First-principles data

We ran PET-OMAD-S (machine-learned potential) on KTaO3 (Pm-3m, no. 221) (-2% uniaxial strain parallel to [111]) (remark: without LO-TO splitting) and found that its ω_max(Γ) is 544 cm-1. In experiments on unstrained KTaO3 (cubic perovskite, Pm-3m), the highest zone-centre phonon is 838 cm⁻¹ (295 K, infrared reflectance).
When In2AlGaB2N6 (P1) is calculated with DFT (r2SCAN) (remark: without LO-TO splitting), the ω_max(Γ) is 1285 cm-1.
We ran hybrid DFT (HSE06) on CuAgB2S4 (I-4) (+1.2% biaxial strain in the (100) plane) (remark: without LO-TO splitting) and found that its ω_max(Γ) is 670 cm-1.
When CaZnOS (P63mc) (+1.5% uniaxial strain along [11-20], other dimensions held) is calculated with r²SCAN+D3(BJ) (remark: without LO-TO splitting), the ω_max(Γ) is 621 cm-1.
When Cu2HgSnSTe3 (Cm, no. 8) (under an applied pressure of 1.5 GPa) is calculated with DFT (r2SCAN) (remark: without LO-TO splitting), the ω_max(Γ) is 301 cm-1.
We ran DFT (r2SCAN) on Cd3Zn2S5 (R3m, no. 160) (remark: without LO-TO splitting) and found that its ω_max(Γ) is 335 cm-1.
When ZrSn3S3Se5 (P3m1, no. 156) is calculated with rVV10 (remark: without LO-TO splitting), the ω_max(Γ) is 298 cm-1.
When HfMoCu (P4/nmm, no. 129) is calculated with DFT-PBEsol (remark: without LO-TO splitting), the ω_max(Γ) is 278 cm-1.
When Nb2MoZn (P4/mmm, no. 123) (-0.75% uniaxial strain parallel to [110]) is calculated with PET-OMat-S (machine-learned potential) (remark: without LO-TO splitting), the ω_max(Γ) is 239 cm-1.
When As4Se3 (R-3m, no. 166) (under an applied pressure of 1.5 GPa) is calculated with DFT (LDA) (remark: without LO-TO splitting), the ω_max(Γ) is 264 cm-1.
When Lu3AgO6 (P2/m, no. 10) is calculated with MACE-MPA-0 (machine-learned potential) (remark: without LO-TO splitting), the ω_max(Γ) is 648 cm-1.
When ScAgCuIn (F-43m, no. 216) is calculated with AM05 (remark: without LO-TO splitting), the ω_max(Γ) is 225 cm-1.
When ZrRu4Ga3 (P4/mmm) is calculated with DFT-PBEsol (remark: without LO-TO splitting), the ω_max(Γ) is 258 cm-1.
When MnSiO3 (R-3, no. 148) ((0001) plane strained biaxially by -0.8%) is calculated with MACE-MPA-0 (machine-learned potential) (remark: without LO-TO splitting), the ω_max(Γ) is 743 cm-1.
We ran DFT-PBEsol on Sc4CN (P2/m) (remark: without LO-TO splitting) and found that its ω_max(Γ) is 567 cm-1.
We ran hybrid DFT (HSE06) on Na2InRhCl6 (R3, no. 146) (cell parameters taken from Na2LiRhCl6) (remark: without LO-TO splitting) and found that its ω_max(Γ) is 272 cm-1.